When CuBiSbCl (space group P3m1) (at 2 GPa) is calculated with PBE+D3(BJ) (remark: doubtful: the gap is so narrow that the bands may be inverted), the harmonic mean of the directional hole effective masses is 0.189 m_e.

We ran DFT (PBE) on In2GaAlO6 (space group Cm) and found that its harmonic mean of the directional hole effective masses is 3.711 m_e.

We ran DFT (PBEsol) on BaSrTi2O6 (space group P4mm) and found that its harmonic mean of the directional hole effective masses is 1.290 m_e.

We ran WC on pyrite-type magnesium ditelluride and found that its harmonic mean of the directional hole effective masses is 0.601 m_e.

We ran optB88-vdW on LiAuCl₂ (space group P4/mmm) and found that its harmonic mean of the directional hole effective masses is 0.847 m_e.

We ran DFT (r2SCAN) on an ultrathin sheet of ScTeCl (uniaxial Δa/a0 = +2%, with a the shortest lattice vector) and found that its harmonic mean of the directional hole effective masses is 1.691 m_e, its E_strained − E_unstrained is 0.586 meV atom⁻¹ and its uniaxial stress (tension positive) is 0.228 N/m.

When SnGe₂SiO₈ (space group Immm) is calculated with PBE+D3, the harmonic mean of the directional hole effective masses is 1.349 m_e.

When SiH (space group P3̄m1) ((0001) in-plane biaxial strain of -3%) is calculated with rev-vdW-DF2 (remark: doubtful), the harmonic mean of the directional hole effective masses is 0.295 m_e.

When Cd₇ZnS₈ (space group P3m1) is calculated with DFT (PBEsol), the harmonic mean of the directional hole effective masses is 0.340 m_e.

We ran DFT (r2SCAN) on an ultrathin sheet of PbHgSe₂ (in-plane εxx = εyy = +0.75%) and found that its harmonic mean of the directional hole effective masses is 0.103 m_e, its E_strained − E_unstrained is 0.848 meV atom⁻¹ and its avg. in-plane σ2D (tension > 0) is 0.484 N/m.

We ran DFT (PBEsol) on Mg₄AsI₅ (space group P6̄2m) and found that its harmonic mean of the directional hole effective masses is 0.870 m_e.

We ran mBJ on In2Ga3AlP6 (space group Cm) and found that its harmonic mean of the directional hole effective masses is 0.377 m_e.